Task: estimate the PET-OMat-S (machine-learned potential) result for löllingite (iron diarsenide).
Answer: lowest optical phonon at the zone centre (negative if imaginary) 123.2 cm⁻¹

Q: What does PBE give for hcp rhenium in P6_3/mmc (+3% biaxial strain in the (11-20) plane)?
A: The lowest optical phonon at the zone centre (negative if imaginary) is -32.73 cm⁻¹.

Task: estimate the PET-OMat-S (machine-learned potential) result for HgPb3Se4 in R-3m.
Answer: lowest optical phonon at the zone centre (negative if imaginary) 16.58 cm⁻¹

Task: estimate the optB88-vdW result for rutile-type ruthenium dioxide.
Answer: lowest optical phonon at the zone centre (negative if imaginary) 162.4 cm⁻¹

Q: What does PBEsol give for C2HfTa in P4/mmm?
A: The lowest optical phonon at the zone centre (negative if imaginary) is 162.6 cm⁻¹.

Task: estimate the PBE result for w-boron nitride (-0.75% biaxial strain in the (0001) plane).
Answer: lowest optical phonon at the zone centre (negative if imaginary) 476.4 cm⁻¹

Task: estimate the PBEsol result for B11 TiAg in P4/nmm (-1.5% uniaxial strain along [100]).
Answer: lowest optical phonon at the zone centre (negative if imaginary) 94.64 cm⁻¹

Task: estimate the PBEsol result for ordered W0.5Mo0.5N in Pmm2.
Answer: lowest optical phonon at the zone centre (negative if imaginary) 110.3 cm⁻¹

Task: estimate the PET-OMAD-S (machine-learned potential) result for CsCl-type AgMg (+1.5% uniaxial strain along [110]).
Answer: lowest optical phonon at the zone centre (negative if imaginary) 204.7 cm⁻¹

Task: estimate the PBEsol+D3 result for ordered InSb0.5As0.5 in P-4m2.
Answer: lowest optical phonon at the zone centre (negative if imaginary) 39.66 cm⁻¹

Q: What does PBEsol give for Cl6CsTiTl in P3m1?
A: The lowest optical phonon at the zone centre (negative if imaginary) is 21.29 cm⁻¹, the mean electronic relative permittivity is 3.947 and the long-wavelength refractive index (mean over directions) is 1.987.

Task: estimate the MACE-MPA-0 (machine-learned potential) result for BaSrTiSnO6 in Pmm2.
Answer: lowest optical phonon at the zone centre (negative if imaginary) 71.26 cm⁻¹

Q: What does PBEsol give for ThCu2H2 in P6/mmm?
A: The lowest optical phonon at the zone centre (negative if imaginary) is 83.43 cm⁻¹.

Q: What does PET-OMat-S (machine-learned potential) give for RuCu in Cmmm?
A: The lowest optical phonon at the zone centre (negative if imaginary) is -90.61 cm⁻¹.

Q: What does PET-MAD-S 1.6 (machine-learned potential) give for Sr2NCl (strontium nitride chloride) in R-3m (-4.5% biaxial strain in the (0001) plane, other dimensions held)?
A: The lowest optical phonon at the zone centre (negative if imaginary) is 118.3 cm⁻¹.

Q: What does PBEsol give for NaSr2AsCl2 in P-6m2?
A: The lowest optical phonon at the zone centre (negative if imaginary) is 43.26 cm⁻¹.